{"formula": "mercury (Hg)", "sg": "R3̄m, no. 166", "case": "r2SCAN structure", "xc": "r2SCAN + Boltzmann transport with a constant mean free path", "remark": "this method missed its lab check; the lattice has imaginary phonons at 295 K in one or more functionals; the bands' parts of the mean Hall coefficient nearly cancel, so unequal scattering could change even its sign", "ordinary Hall effect (OHE) coefficient in a weak a-axis magnetic field at 295 K (negative for electrons) [×10⁻¹⁰ m³/C]": -0.924, "low-field ordinary Hall coefficient R_H at 295 K for B ∥ c [×10⁻¹⁰ m³/C]": -0.733, "ordinary ⟨R_H⟩ (295 K, B → 0, orientation average) [×10⁻¹⁰ m³/C]": -0.860}